Computed values

crystal & symmetry & functional & splitting between the top valence band and the next same-spin band [eV] \\
\hline
trigonal CoCrO4H2 & P-3m1 & r2SCAN+U & 0.00 \\
trigonal TiVAt6 & P-31m & r2SCAN+rVV10 & 0.00 \\
trigonal LaMo(PO4)2 & P-3m1 & r2SCAN+U & 0.15 \\
monoclinic KIrF5 & C2/c & DFT-r2SCAN & 0.00 \\